We ran HSE06+MBD (on r2SCAN+D3's structures) on CdI2-type SiS2 (scheme: MBD, parts: layers) and found that its MBD-corrected HSE06 exfoliation energy E_exf is 12.7 meV/Å².